In5SbTe9 [P31m]
functional: rev-vdW-DF2
remark: doubtful
energy of mixing from Sb2Te3 and In2Te3 in the P-3m1 structure: -10.31 meV/atom